Calculated properties

Hf2TaNbC4 (hafnium tantalum niobium carbide) [I4/mmm] by rev-vdW-DF2 => N(E) within ~0.2 eV of EF 0.291 states/eV per atom
ScPdCdZn [F-43m] by HSE03+SOC => N(E) within ~0.2 eV of EF 0.498 states/eV per atom, ⟨vF⟩ 6.323 10⁵ m/s
intermetallic CaAu2GaAl [I-4m2] by MS0 => N(E) within ~0.2 eV of EF 0.442 states/eV per atom
Sc2PBi [P63/mmc], +0.5% biaxial strain in the (11-20) plane by DFT (r2SCAN) => N(E) within ~0.2 eV of EF 0.441 states/eV per atom, ΔE vs. the undeformed cell 0.514 meV atom⁻¹, average of the two in-plane principal stresses (tension taken as positive) 0.646 GPa
vanadium disulfide [R-3m], at the lattice parameters of NbS2 by rMS-RPBEl => N(E) within ~0.2 eV of EF 0.380 states/eV per atom, ⟨vF⟩ 1.238 10⁵ m/s, degree of spin polarisation around EF 98.14 %, maximum local spin moment 1.220 μ_B
intermetallic AlLa [Pm-3m] by AM05 => N(E) within ~0.2 eV of EF 0.418 states/eV per atom, ⟨vF⟩ 4.227 10⁵ m/s, Drude plasma energy ħω_p averaged over directions 3.080 eV, mean ρ0 × λ over crystal directions 33.40 10⁻¹⁶ Ω m²
In2AsN [P4/mmm], at a pressure of 4 GPa by DFT (r2SCAN) => N(E) within ~0.2 eV of EF 0.391 states/eV per atom, ⟨vF⟩ 5.242 10⁵ m/s
intermetallic TiMg2 [P6/mmm] by optB86b-vdW+SOC => N(E) within ~0.2 eV of EF 1.361 states/eV per atom
NaPd3B (sodium palladium boride) [P6/mmm] by DFT (LDA) => N(E) within ~0.2 eV of EF 0.211 states/eV per atom
Nb2PdSi2 [Immm], +1.5% uniaxial strain along [100], other dimensions held by HSE12s => N(E) within ~0.2 eV of EF 0.222 states/eV per atom, ΔE vs. the undeformed cell 3.556 meV atom⁻¹, tension-positive uniaxial stress 4.981 GPa
RuGe2 (ruthenium germanide) [C2/m], at a pressure of 10 GPa by DFT (PBEsol) => N(E) within ~0.2 eV of EF 0.202 states/eV per atom
ordered Ta1.5Nb0.5N [P3m1] by DFT (PBEsol) => N(E) within ~0.2 eV of EF 0.385 states/eV per atom, Hill-averaged shear modulus GH 128.7 GPa, E_VRH 334.1 GPa, stiffness matrix element C11 457.3 GPa, stiffness matrix element C12 128.7 GPa, stiffness matrix element C13 217.9 GPa
La3Te2S [P-3m1], at a pressure of 2 GPa by hybrid DFT (HSE06) => N(E) within ~0.2 eV of EF 0.511 states/eV per atom
intermetallic HfPt7 [Fm-3m] by DFT (r2SCAN) => N(E) within ~0.2 eV of EF 0.959 states/eV per atom
TiNbO4 (titanium niobium oxide) [I-4m2], under uniaxial strain of -2% in the [001] direction by DFT (PBEsol) => N(E) within ~0.2 eV of EF 0.614 states/eV per atom, degree of spin polarisation around EF 38.10 %, maximum local spin moment 0.284 μ_B, ΔE vs. the undeformed cell 1.286 meV atom⁻¹, tension-positive uniaxial stress -1.408 GPa
Ti3Pt2PdGa2Al [Amm2] by DFT (PBEsol) (remark: doubtful: the average over energy may be far from the value at the Fermi level itself, and can even change the other way) => N(E) within ~0.2 eV of EF 0.642 states/eV per atom